First-principles data

Crystal, Space group, System, Theory, Remark, Result
Ga2 Nb1, No. 62, "(013) surface plane, slab: large", RPBE, -, ΔE_H (RPBE) -0.43 eV
Au6 Mg2 Pd17 Ti3, No. 166, "(0001) surface plane, slab: large", RPBE, -, ΔE_H (RPBE) 0.17 eV; OH adsorption energy (RPBE) 1.47 eV; H adsorption energy minus OH adsorption energy (RPBE) -1.30 eV
Nb2 Ni14 Ta2 Te1 Ti1, No. 119, (001) surface plane, RPBE, -, ΔE_H (RPBE) -0.17 eV; ΔE_S (RPBE) 1.61 eV; RPBE adsorption energy difference E_ads(H) − E_ads(S) -1.78 eV
C2 Mo4 Ni1, No. 139, "(001) surface plane, slab: large", RPBE, -, ΔE_H (RPBE) 0.24 eV; CO adsorption energy (RPBE) -0.97 eV; H adsorption energy minus CO adsorption energy (RPBE) 1.21 eV
Co1 Cu1 Ga2 Ge1, No. 156, slab: large, RPBE, -, ΔE_H (RPBE) 0.08 eV; ΔE_S (RPBE) -0.77 eV; RPBE adsorption energy difference E_ads(H) − E_ads(S) 0.86 eV
WZnAl2, I4/mmm, "(001) surface, slab: large", RPBE, -, ΔE_H (RPBE) -0.57 eV
Fe2 La1 Si2, No. 139, (001) surface plane, RPBE, -, ΔE_H (RPBE) -0.19 eV; CH3 adsorption energy (RPBE) 0.67 eV; H adsorption energy minus CH3 adsorption energy (RPBE) -0.85 eV
Ga3 La1 Pd2, No. 191, (10-10) surface plane, RPBE, -, ΔE_H (RPBE) -0.28 eV; CO adsorption energy (RPBE) -0.73 eV; H adsorption energy minus CO adsorption energy (RPBE) 0.45 eV
ZnZrS, P4/nmm, (001) surface, RPBE, -, ΔE_H (RPBE) 0.74 eV
Cu5 Mg9 Ni4 Sb9, No. 119, (100) surface plane, RPBE, -, ΔE_H (RPBE) -0.35 eV
ScCu4P2, P42/mnm, (211) surface, RPBE, -, ΔE_H (RPBE) -0.37 eV; CH3 adsorption energy (RPBE) 0.74 eV; H adsorption energy minus CH3 adsorption energy (RPBE) -1.11 eV
Cu1 Ge1 Sb1 Te1, No. 156, (0001) surface plane, RPBE, relaxed again to a volume 9% larger than its try's, ΔE_H (RPBE) 0.35 eV; CO adsorption energy (RPBE) -0.64 eV; H adsorption energy minus CO adsorption energy (RPBE) 0.99 eV
Cu1 In6 Ni2, No. 139, "(103) surface plane, slab: large", RPBE, relaxed again to a volume 8% larger than its try's, ΔE_H (RPBE) -0.04 eV; CO adsorption energy (RPBE) -1.00 eV; H adsorption energy minus CO adsorption energy (RPBE) 0.97 eV
Al2 Ge1 Ni2, No. 156, (0001) surface plane, RPBE, -, ΔE_H (RPBE) -0.32 eV
Ni1 Pb1, No. 129, (001) surface plane, RPBE, -, ΔE_H (RPBE) -0.09 eV
Cu3S2, R32, (10-14) surface, RPBE, -, ΔE_H (RPBE) -0.05 eV
beta-Au2CuAl, -, (110) surface plane, RPBE, -, ΔE_H (RPBE) 0.23 eV; CO adsorption energy (RPBE) -0.42 eV; H adsorption energy minus CO adsorption energy (RPBE) 0.66 eV
Cd5 K10 O1 Te9, No. 12, (001) surface plane, RPBE, relaxed again to a b axis 6% longer than its try's, ΔE_H (RPBE) -0.48 eV
Ag2 La2 Ni1, No. 139, (105) surface plane, RPBE, -, ΔE_H (RPBE) -0.42 eV
Au3 Ni1, No. 123, "(001) surface plane, slab: large", RPBE, -, ΔE_H (RPBE) 0.18 eV; ΔE_O (RPBE) 2.60 eV; RPBE adsorption energy difference E_ads(H) − E_ads(O) -2.42 eV
S1 Ta1 W1, No. 129, "(001) surface plane, slab: large", RPBE, -, ΔE_H (RPBE) 0.32 eV
Ag3 Al4 Pd3 Zn2, No. 164, slab: large, RPBE, -, ΔE_H (RPBE) 0.20 eV; CO adsorption energy (RPBE) -0.38 eV; H adsorption energy minus CO adsorption energy (RPBE) 0.58 eV
NiCoRh4O8, F-43m, (111) surface, RPBE, -, ΔE_H (RPBE) -0.58 eV; OH adsorption energy (RPBE) -0.35 eV; H adsorption energy minus OH adsorption energy (RPBE) -0.23 eV
Fe1 Ir4, No. 87, (121) surface plane, RPBE, -, ΔE_H (RPBE) -0.41 eV; ΔE_O (RPBE) 0.53 eV; RPBE adsorption energy difference E_ads(H) − E_ads(O) -0.95 eV
Mn3N4, Pnma, (121) surface, RPBE, -, ΔE_H (RPBE) -0.89 eV; ΔE_S (RPBE) -0.24 eV; RPBE adsorption energy difference E_ads(H) − E_ads(S) -0.65 eV
Mn18 Sc3 Sn19, No. 8, (001) surface plane, RPBE, -, ΔE_H (RPBE) 0.54 eV; ΔE_Cl (RPBE) -0.17 eV; RPBE adsorption energy difference E_ads(H) − E_ads(Cl) 0.72 eV
Al1 Co3 Fe2, No. 164, (10-14) surface plane, RPBE, -, ΔE_H (RPBE) -0.63 eV; ΔE_N (RPBE) -0.64 eV; RPBE adsorption energy difference E_ads(H) − E_ads(N) 0.01 eV
B31 nickel monosilicide, -, "(011) surface plane, slab: large", RPBE, -, ΔE_H (RPBE) -0.47 eV; ΔE_S (RPBE) -0.88 eV; RPBE adsorption energy difference E_ads(H) − E_ads(S) 0.41 eV
In3 Ni1, No. 136, -, RPBE, relaxed again to a volume 8% larger than its try's, ΔE_H (RPBE) -0.02 eV
fluorite-type nickel disilicide, -, slab: large, RPBE, +0.10 eV on another face, ΔE_H (RPBE) -0.16 eV
Ni1 Si3 Y1, No. 65, (131) surface plane, RPBE, -, ΔE_H (RPBE) -0.05 eV; CH3 adsorption energy (RPBE) 0.47 eV; H adsorption energy minus CH3 adsorption energy (RPBE) -0.52 eV
ErRu2H5, Cmmm, (151) surface, RPBE, -, ΔE_H (RPBE) -0.05 eV